Calculated properties

A C atom (in C3H9Si; bonded to 3 H and Si; one of 3 alike) of reacted SiHMe3 (split into C3H9Si (on O) and H (on Mo)) on Mo(110)-(2×1) with 0.5 ML of O in threefold hollow sites (coverage 0.89 × 10¹⁴ cm⁻²) was studied in PBEsol ΔSCF on r²SCAN+rVV10 geometries (remark: not checked against measurements; other products may be lower), where its core-level C 1s binding-energy shift (relative to C bonded to 3 H and Si in gaseous SiHMe3, after adding the adsorbate-free surface's work function) equals -0.72 eV.
Within HSE06 ΔSCF on r²SCAN+rVV10 geometries, a Si atom (in C3H8ClOSi; bonded to O, C and Cl, and to O of the surface) of the adsorbed product of the step O-Si(nPr)Cl2* + H2O → O-Si(nPr)Cl(OH)* + HCl (earlier: Si(nPr)Cl3 binds at O-H and loses Cl as HCl) on amorphous SiO2 with 4.1 OH per nm² (coverage 0.69 per nm²) (remark: not checked against measurements; one small patch, and a learned potential made the glass; the surface is metastable, as it has a lower form; the product may have lower forms) is found to have a core-level Si 2p3/2 binding-energy shift (relative to Si bonded to C and 3 Cl in gaseous Si(nPr)Cl3) of -0.84 eV.